Q: What does rVV10 give for a S_i^0 center in Hf2Zr2VS10 in C2/m (calculated in a cell of 30 atoms)?
A: The density of states within about 0.4 eV of the Fermi level is 0.208 states/eV per atom, the spin polarisation near the Fermi level is 71.95 %, the net spin moment of the cell is 2 μB and the largest spin moment on one atom is 1.255 μB.

Q: What does r2SCAN+D3(BJ) give for an O_i^0 center in Ca2PdCuP2 in P-6m2 (calculated in a cell of 24 atoms)?
A: The density of states within about 0.4 eV of the Fermi level is 0.203 states/eV per atom.

Q: What does optPBE-vdW give for an As_N center in La3AlN in R-3m (site fraction 1/7)?
A: The density of states within about 0.4 eV of the Fermi level is 0.630 states/eV per atom.

Task: estimate the r²SCAN result for Y4BiTe3 in Cmmm.
Answer: density of states within about 0.4 eV of the Fermi level 0.517 states/eV per atom